DFT results

## an O vacancy with added H near the interface of amorphous Al2O3 on bixbyite In2O3(001), 0.0 Å into the bixbyite In2O3 from interface 1
r2SCAN results
remark: one site in one model; the passivant doesn't stay bonded at the defect; a nearby site is lower; a lower state of another sort isn't counted; the same calculation in HSE06 missed its lab check
E<sub>V</sub>-referenced ε(+3/+1) of bixbyite In<sub>2</sub>O<sub>3</sub>: 1.13 eV